Calculated properties

Within DFT (PBEsol), MnIrRhSn (space group Pmmm) (remark: not the ground state) is found to have a DOS near E_F (about ±0.2 eV) of 0.651 states/eV per atom, an average electron speed at the Fermi level of 3.121 10⁵ m/s, a near-E_F spin polarization of 30.71 %, a shear modulus (VRH average) of 79.98 GPa, an E_VRH of 212.5 GPa and a maximum atom-resolved spin moment of 3.703 μ_B.

FeAu5 (space group Cmmm) (lattice parameters set to PdAu5 values) was studied in hybrid DFT (HSE06), where its DOS near E_F (about ±0.2 eV) equals 0.242 states/eV per atom, its near-E_F spin polarization equals -5.55 % and its maximum atom-resolved spin moment equals 3.682 μ_B.

TaNiSi (space group F-43m) ((001) plane strained biaxially by -2%) was studied in WC, where its DOS near E_F (about ±0.2 eV) equals 0.723 states/eV per atom and its average electron speed at the Fermi level equals 3.872 10⁵ m/s.

Within DFT (LDA), PdLiIn2 (space group Fm-3m) is found to have a DOS near E_F (about ±0.2 eV) of 0.249 states/eV per atom and an average electron speed at the Fermi level of 10.68 10⁵ m/s.

NaZn4As3 (space group R-3m) was studied in DFT (LDA), where its DOS near E_F (about ±0.2 eV) equals 0.065 states/eV per atom.

Within DFT (PBEsol), IrRhCdGa (space group F-43m) is found to have a DOS near E_F (about ±0.2 eV) of 0.311 states/eV per atom and an average electron speed at the Fermi level of 7.314 10⁵ m/s.

Within DFT (r2SCAN), In2SeS (space group R3m) (lattice parameters set to Y2SeS values) is found to have a DOS near E_F (about ±0.2 eV) of 0.115 states/eV per atom.

Within optB86b-vdW, Ca2N2F (space group C2/c) (+2% biaxial strain in the (001) plane) is found to have a DOS near E_F (about ±0.2 eV) of 0.283 states/eV per atom.

Ir3Mg (space group Cmmm) (lattice parameters set to Ir3Zn values) was studied in rVV10, where its DOS near E_F (about ±0.2 eV) equals 0.821 states/eV per atom and its average electron speed at the Fermi level equals 4.765 10⁵ m/s.

Within DFT (r2SCAN), BaYSb (space group P4/nmm) (lattice parameters set to BaCaSb values) is found to have a DOS near E_F (about ±0.2 eV) of 1.427 states/eV per atom.

Within hybrid DFT (HSE06), BaSrCaFeO5 (space group Imm2) (at 4 GPa) is found to have a DOS near E_F (about ±0.2 eV) of 0.079 states/eV per atom, a near-E_F spin polarization of -54.56 % and a maximum atom-resolved spin moment of 2.647 μ_B.

Mn2CoIn (space group F-43m) (-1% biaxial strain in the (111) plane) was studied in DFT (LDA) (remark: not the ground state), where its DOS near E_F (about ±0.2 eV) equals 0.926 states/eV per atom, its average electron speed at the Fermi level equals 2.552 10⁵ m/s, its near-E_F spin polarization equals -40.62 % and its maximum atom-resolved spin moment equals 3.248 μ_B.

Within DFT (LDA), BaIn5 (space group P6/mmm) is found to have a DOS near E_F (about ±0.2 eV) of 0.489 states/eV per atom.

Within hybrid DFT (HSE06), Ti2Pd2InGa (space group P-6m2) is found to have a DOS near E_F (about ±0.2 eV) of 0.569 states/eV per atom.

PdAl4Si (space group R-3m) was studied in DFT (PBEsol), where its DOS near E_F (about ±0.2 eV) equals 0.320 states/eV per atom.

InPd2Ga (space group Cmcm) was studied in HSEsol, where its DOS near E_F (about ±0.2 eV) equals 0.231 states/eV per atom.